Calculated properties

A Cl atom (bonded to Ti of the surface) of reacted SiCl4 (split into Cl3Si (on O and Ti) and Cl (on Ti)) on clean anatase TiO2(101) surface (adsorbed at an areal density of 0.86/nm²) was studied in HSE06 ΔSCF on r²SCAN+rVV10 geometries (remark: its lab check passed, but had no case like this; other products may be lower), where its Cl 2p3/2 BE (vs. E_vac of the adsorbate-free surface, one-point calibration to experiment) equals 203.22 eV.
Within LAK on r²SCAN geometries, a Ga atom (with a share of the trapped electrons; neighbours O at 1.89, 1.92 and 1.92 Å; nearest metal Zn at 2.57 Å; 1.57 Å from the defect) at an O vacancy (charge 0; the missing O was bonded to 1 In, 1 Ga and 2 Zn; nearest metals Ga at 1.6 Å, Zn at 1.7 Å, In at 2.1 Å, Zn at 2.6 Å and Ga at 3.3 Å) in amorphous In-Ga-Zn oxide (In:Ga:Zn = 1:1:4) (remark: such values missed their lab check; a learned potential made the glass) is found to have a ⁷¹Ga quadrupole coupling constant (C_Q) of -13.7 MHz and a η_Q of 0.21.